Computed values

formula & symmetry & theory & mean atomic volume [Å^3/atom] \\
\hline
WMoSe4 & P-6m2 & PET-OMAD-S+D3(BJ) (machine-learned potential) & 19 \\